HSE gives the (010) face of Sc6As5Se (No. 12) (5.7 Å film) a computed electronic band gap of 0.00 eV. HSE predicts that the (110) face of SnGe3 (No. 122) (10.4 Å film, hydrogen-capped) has a computed electronic band gap of 1.18 eV.